DFT (PBEsol) run on Mg11Zn4ScS16(301) slab (space group I4/mmm) finished: surface energy = 0.7 J/m²
r2SCAN+rVV10 run on ScSbS3 (space group R-3) finished: volume = 23 Å³ per atom
DFT (r2SCAN) run on Rb3NbO4(101) slab (space group Pnma) finished: surface energy = 0.3 J/m²
r2SCAN+U run on CuNiVO4 (space group P4122), (100) surface finished: adsorption energy of H2O on a metal or metalloid ion = -0.87 eV, adsorption energy of CO on a metal or metalloid ion = -1.29 eV, adsorption energy of CO on a metal or metalloid ion less that of H2O = -0.42 eV
r2SCAN+rVV10 run on Sb8Te (space group C2/m) finished: formation energy = 0.0 eV per atom
DFT (r2SCAN) run on Cu4GeSe4 (space group R3m) finished: formation energy = -0.2 eV per atom
r2SCAN, against HSE06's band edges run on LiWO2 (space group P-1), hydrogen interstitial finished: defect's donor level, below the conduction-band bottom = 0.80 eV, defect's acceptor level, above the valence-band top = 0.80 eV, defect's deepest level, from the nearer band edge = 0.80 eV, formation energy of interstitial H⁺ at the valence-band top = 2.38 eV
r2SCAN+rVV10 run on Sc6RuTe2 (space group P-62m) finished: volume = 22 Å³ per atom
HSE06+D3 run on CuInF6 (space group R-3) finished: computed band gap = 4.1 eV
r2SCANh run on Ag8MnGa7O8S8 (space group P1) finished: magnetic moment = 0.1 μB per atom
r2SCAN+rVV10 run on ordered PbMg0.5Zn3.5SnO4 (space group P1), spin polarization neglected finished: formation energy = -1.3 eV per atom
DFT (r2SCAN) run on Ta8SbSe (space group Pmma) finished: shear modulus = 37 GPa, Young's modulus = 93 GPa